DFT results

formula, symmetry, case, method, remark, result
V7Al, "R-3m, No. 166", "Si-for-Al substitution (Si_Al), 1 in 4", DFT-PBEsol, -, DOS near E_F (about ±0.4 eV) 1.300 states/eV per atom
TiMoSe4, "Cm, No. 8", "free-standing 2D crystal, 1 layer", HSE06+D3(BJ), doubtful: it includes the strain energy of another functional's geometry, E_f -0.7 eV atom⁻¹
Be2SbN3, "Cmc2_1, No. 36", -, DFT-r2SCAN, -, bulk modulus B 174 GPa
Ti2MnFePt2Ga2, "P-4m2, No. 115", -, PBEsol+DMFT, -, largest persistent d-electron local moment in the paramagnet 1.132 μB; maximum short-time (τ = 0) d-shell moment 1.936 μB
NaCl-type CeO (0 0 1) surface, -, 9.8 Å film, DFT-HSE06, -, calculated E_gap 0.0 eV
ScAgSnS3, "Cmcm, No. 63", -, MACE-MPA-0 (machine-learned potential), without LO-TO splitting, highest optical phonon frequency at Γ 305 cm⁻¹
MoWPt4, Pmmn, -, DFT-r2SCAN, -, DOS near E_F (about ±0.4 eV) 0.533 states/eV per atom
TaNbMoAl9, "Cm, No. 8", "neutral missing Al atom (VAl) (next to 8 Al, 1 Mo and 3 Nb), 36-atom cell", DFT-r2SCAN, -, mean outward displacement of first-shell atoms from the defect site -0.057 Å; largest displacement of a host atom 0.183 Å
Ba3WO5Cl2, "P2_1/m, No. 11", "neutral interstitial Cu (Cu_i), 44-atom cell", LDA+U, -, total spin moment per cell 1 μB; highest spin magnetic moment among all atomic sites 0.541 μB
LiBa2CuP2 (11-20) surface, "P-6m2, No. 187", 10.7 Å film, DFT-HSE06, -, electron affinity 2.1 eV
WCo, R-3m, "(11-20) surface, 8.0 Å film", CHGNet 0.3.0 (machine-learned potential), -, E_surf 2.1 J/m^2
ordered In0.375Ga0.625P0.875As0.125, "Cm, No. 8", -, DFT-r2SCAN, -, a 27.12 Å; unit cell dimension b 3.974 Å; lattice parameter c 6.915 Å
PtFeO2, R-3m, "(11-20) surface, 5.6 Å film", DFT-r2SCAN, -, work function Φ 4.8 eV
ZrV2O7, "Pa-3, No. 205", "In-for-Zr substitution (In_Zr), 1 in 4", r²SCAN+D3(BJ)-ATM, -, substitution energy E_sub 8.3 eV
Pd4CuSn (0 1 0) surface, "C2/m, No. 12", 4.3 Å film, DFT-PBEsol, -, E_surf 1.8 J/m^2
GeSiC3, "Cm, No. 8", "Sn-for-C substitution (SnC) (site 6 of 6), 1 in 18", DFT-r2SCAN, -, "a 10.61 Å; unit cell dimension b 2.960 Å; lattice parameter c 7.788 Å; doped-site bond distance d_avg, averaged over the 3 nearest neighbours 2.127 Å; ΔV_atom/V_atom 8.304 %"
La6GaSn2 (10-10) surface, "P-62m, No. 189", 7.1 Å film, AM05, doubtful: it includes the strain energy of another functional's geometry, E_surf 1.0 J/m^2
Co10Ni3Pt3, "Imm2, No. 44", -, EAM (force field), -, transverse acoustic velocity v_T in polycrystalline form 2.185 km/s; θ_D from the mean sound velocity 323.5 K
Cs2InCrI6, Fm-3m, "neutral Cs vacancy, 40-atom cell", DFT-PBEsol, "not the ground state; doubtful: the moment doesn't fit the electron count, so bands are partly filled on this k-mesh", total spin moment per cell 12.72 μB; highest spin magnetic moment among all atomic sites 3.112 μB
Ti4N4SO, "Cm, No. 8", -, DFT-PBEsol, -, calculated E_gap 1.8 eV
SnGe2 (1 1 0) surface, "Imma, No. 74", "4.0 Å film, hydrogen-capped", vdW-DF3-opt2, doubtful: it includes the strain energy of another functional's geometry, surface formation energy with respect to the bulk and H2 molecules 0.498 J/m^2
Cr3Ge, "Pm-3n, No. 223", "As-for-Ge substitution (AsGe), 1 in 8", r²SCAN+rVV10+SOC, -, substitution energy E_sub 0.0 eV
MgYSc4, "P4/mmm, No. 123", -, MS1, -, DOS near E_F (about ±0.2 eV) 1.533 states/eV per atom
SrRuSn3 (1 0 0) surface, "I4mm, No. 107", 9.6 Å film, DFT-r2SCAN, -, calculated E_gap 0.0 eV